DFT results

tetragonal NbV5W4(110) surface (P4/mmm), 8.6 Å thin film
functional: r²SCAN+SOC
work function: 4.8 eV

SrMg3Cu (P21/m)
functional: r2SCAN
density of states within about 0.2 eV of the Fermi level: 0.501 states/eV per atom

orthorhombic SrHf2N3 (Immm), neutral Va_N defect (4-fold site), 30-atom supercell
functional: rev-vdW-DF2
density of states within about 0.4 eV of the Fermi level: 0.302 states/eV per atom

rhombohedral K3Ir2O6 (R-3), neutral Va_Ir defect (site 1 of 3), 44-atom supercell
functional: r2SCAN
remark: doubtful: differences from other cells or methods may come from unequal k-meshes, smearings or other settings
largest spin moment on one atom: 1.029 μB

ScFe12 (Immm), neutral Fe vacancy (site 1 of 3), 26-atom cell
functional: r2SCAN
mean outward shift of the defect site's first shell of neighbours: -0.041 Å
largest shift of a host atom: 0.135 Å

ScIn2Al3N6 (Cm), Cd substituting for Al (site 2 of 3), 1 in 9
functional: r2SCAN
net spin moment of the cell: 0.999 μB
largest spin moment on one atom: 0.228 μB

Ti3Ni4 (R-3), Ta substituting for Ni (14-fold site), 1 in 16
functional: HSE06
remark: doubtful: it includes the strain energy of another functional's geometry
substitution energy: 1.8 eV

Ga2SeS, neutral Se-on-Ga antisite (next to 1 Ga, 1 S and 2 Se) in a sheet, 32-atom cell, from the pure elements
functional: r²SCAN+D3(BJ)-ATM
remark: doubtful: it includes the strain energy of another functional's geometry
formation energy: 3.1 eV

Si4C3Sn (R3m), (11-20) surface, 8.3 Å film
functional: SOGGA
remark: doubtful: it includes the strain energy of another functional's geometry
surface energy: 1.4 J/m²

monoclinic La3GaAl4O12 (Cm)
functional: rMS-RPBEl
mean electron effective mass: 0.55 electron masses

trigonal Pd4Ag5Sn3 (P3m1), In_Sn defect (next to 6 Ag and 6 Sn), 1 in every 12 substituted
functional: HSE06
remark: doubtful: it includes the strain energy of another functional's geometry
substitution energy: -0.3 eV

tetragonal ordered In0.2Al0.8N(100) surface (I-4), 10.6 Å thin film
functional: PET-OMat-S (machine-learned potential)
surface energy: 3.2 J/m²

triclinic Pt5Cu3 (P1), neutral Pt_Cu defect (site 1 of 3), Cu-rich environment, 24 atoms per supercell
functional: r²SCAN+rVV10
formation energy: 0.5 eV

tetragonal Zn3Se2Te (I-4m2)
functional: MACE-MPA-0 (machine-learned potential)
elastic constant C44: 31.46 GPa
Poisson's ratio (Hill average): 0.308
longitudinal speed of sound in a polycrystal: 3.951 km/s
transverse speed of sound in a polycrystal: 2.082 km/s
elastic Debye temperature: 234.7 K

orthorhombic SrMg4Ga2 (Cmmm)
functional: r²SCAN+SOC
calculated band gap: 0.0 eV

monoclinic Sb2AsTe2 (C2/m)
functional: r²SCAN+D3(BJ)
volume: 30 Å³ per atom

TiCoNi2Si2 (P21/m)
functional: HSE06
calculated band gap: 0.0 eV

tetragonal Ti4CoCu3 (I4mm)
functional: LDA
remark: doubtful: it includes the strain energy of another functional's geometry
formation energy: -0.1 eV per atom

ScHf5C6 (C2/m), V substituting for Hf (site 1 of 3), 1 in 20
functional: HSE06
density of states within about 0.4 eV of the Fermi level: 0.170 states/eV per atom

orthorhombic indium tantalate(100) surface (Cmmm), 10.1 Å thin film
functional: r²SCAN+D3(BJ)-ATM
surface energy: 2.7 J/m²

tetragonal Nb2FeB2 (P4/mbm), neutral Fe_Nb defect, 30-atom supercell
functional: HSE12s
density of states within about 0.4 eV of the Fermi level: 0.231 states/eV per atom
spin polarisation near the Fermi level: 11.31 %
net spin moment of the cell: 18.6 μB
largest spin moment on one atom: 3.404 μB

cubic Ga4AsBi3 (P-43m), neutral Bi_As defect, 32-atom supercell
functional: r2SCAN
mean outward shift of the defect site's first shell of neighbours: 0.216 Å
largest shift of a host atom: 0.216 Å

tetragonal ordered AlP0.5As0.5 (I-42d)
functional: PBEsol
lowest optical phonon at the zone centre (negative if imaginary): 105.6 cm⁻¹

arsenic dioxide, Br_O defect (site 1 of 3) in a sheet, 1 in every 16 substituted
functional: LDA
remark: doubtful
electron affinity: 6.0 eV